DFT results

We ran harmonic transition-state theory on optB88-vdW//rev-vdW-DF2 on H2_ads → 2 H_ads on Ru(10-15) (preadsorbed Cp, 2.4 nm⁻²) (simulation cell of 1.69 nm² in the surface plane) (remark: the same calculation in rev-vdW-DF2 missed its lab check on clean surfaces' barriers; the search may have missed a lower arrangement of the layer) and found that its log₁₀(k_−1/s⁻¹), reverse step, per site with θ = 1 for each reacting adsorbate, T = 300 °C is 7.9 and its log10(reaction probability per collision from the gas) at 300 °C, site blocking by the layer ignored is 0.0.

We ran harmonic transition-state theory on rev-vdW-DF2 on the surface reaction CH3OH(ads) + F(ads) → CH3O(ads) + HF(ads) on Mo(111) (remark: this method missed its lab check on barriers) and found that its log₁₀(k_−1/s⁻¹), reverse step, per site with θ = 1 for each reacting adsorbate, T = 300 °C is 12.2.